Simulation summary

Crystal	Case	Functional	Remark	Result
hydroxylated β-Ga2O3(010) surface with 5.8 terminal and 5.8 bridging OH groups per nm²	surface O atom (bonded to H and Ga, and to Al of the adsorbate; 0.1 Å below the adsorbate-free surface's top heavy atom; one of 2 alike) beside the adsorbed product of the step O-H* + AlCl3 → O-AlCl2* + HCl, coverage 0.73 × 10¹⁴ cm⁻²	r²SCAN ΔSCF on r²SCAN+rVV10 geometries	its lab check passed, but had no case like this; the product may have lower forms	O 1s core ionization energy (relative to the vacuum level of the surface with no adsorbate, calibrated using one experimental peak) 537.62 eV; ΔEB(O 1s) relative to the substrate line 1.88 eV; initial-state component of the O 1s binding energy shift with respect to the substrate line 0.70 eV; core-hole screening contribution to the O 1s BE shift relative to the substrate signal 1.18 eV
hydroxylated hexagonal La2O3(0001) with a surface OH concentration of 10.0 × 10¹⁴ cm⁻²	surface O atom (bonded to H and 3 La, and to Zr of the adsorbate; donating an H bond to N; 0.1 Å below the adsorbate-free surface's top heavy atom) beside the adsorbed product of the step O-H* + Zr(NMe2)4 → O-Zr(NMe2)3* + HNMe2, coverage 0.83 × 10¹⁴ cm⁻²	r²SCAN ΔSCF on r²SCAN+rVV10 geometries	its lab check passed, but had no case like this; one of several forms of this termination; the surface is metastable, as it has a lower form; the product may have lower forms; a little less sure, as it converged slowly	O 1s core ionization energy (relative to the vacuum level of the surface with no adsorbate, calibrated using one experimental peak) 534.15 eV
bare (111)-oriented iridium surface	O atom (bonded to C and Ir, and to Ir of the surface; one of 3 alike) of intact adsorbed Ir(acac)3, coverage 0.63 × 10¹⁴ cm⁻²	PBEsol ΔSCF on r²SCAN+rVV10 geometries	its lab check passed, but had no case like this	O 1s binding energy (referenced to the Fermi level, calibrated to one measured line) 531.53 eV
(101) face of alpha-cristobalite SiO2 carrying 4.9 hydroxyls per square nanometre as single silanols	surface O atom (bonded to 2 Si, and to Sr of the adsorbate; 1.8 Å below the adsorbate-free surface's top heavy atom) beside reacted Sr(C5Me5)2 (split into C10H15Sr (on O) and C10H16 (with H from the slab, with no bond to the surface)), coverage 0.61 × 10¹⁴ cm⁻²	PBEsol ΔSCF on r²SCAN+rVV10 geometries	its lab check passed, but had no case like this; other products may be lower	O 1s core ionization energy (relative to the vacuum level of the surface with no adsorbate, calibrated using one experimental peak) 538.38 eV; ΔEB(O 1s) relative to the substrate line 0.44 eV